Al4P2AsSb [P-42m, #111]
functional: GGA-PBEsol
volume: 23 Å³/atom

BiK4PCl12 [R-3m, #166]
functional: PW91
mean electron mass: 1.34 m_e

GaTlSeTe [P3m1, #156], biaxially strained by -1.2% in the (0001) plane
functional: PBE+D3(BJ)
lattice constant a: 4.045 Å
lattice constant c: 16.74 Å
density: 6.728 g/cm³
mean distance to the nearest neighbour: 2.657 Å
shortest distance from Tl to its first shell of neighbours: 2.623 Å
longest distance from Tl to its first shell of neighbours: 2.864 Å

GeSiN2O [Cc, #9], uniaxial strain ε = +2% along [010]
functional: GLLB-SC
remark: doubtful
hole mass (harmonic mean over directions): 5.158 m_e